HSE06 run on alpha-manganese(II) molybdate finished: formation energy = -2.03 eV per atom [experiment: formation enthalpy = -284.8 kcal/mol (298 K, solution calorimetry)]
r²SCAN run on Cd2Ge2AsP3 (C2) finished: bulk modulus = 71 GPa